First-principles data

orthorhombic CdSnGe2O7 (Imma, orthorhombic), Ag_{Cd}, site fraction 1/4 / HSE / lattice constant a 6.618 Å / lattice constant b 7.076 Å / lattice constant c 9.873 Å / change in volume per atom -0.001 %
tetragonal ScTi2PtN (I4/mcm, tetragonal) / r²SCAN / lattice constant a 5.729 Å / lattice constant c 8.799 Å